Computed values

| crystal | case | method | nearest-neighbour N_ads–Ru_surf distance [Å] | nearest-neighbour O_ads–Ru_surf distance [Å] | internal N-N bond length of the adsorbate [Å] | N-O bond length of the adsorbed species [Å] |
|---|---|---|---|---|---|---|
| N2O adsorbed on the Ru(0001) surface with 1.9 preadsorbed EtCp ligands per nm² | 1.59 nm² cell | rev-vdW-DF2 | 1.99 | 2.11 | 1.37 | 1.40 |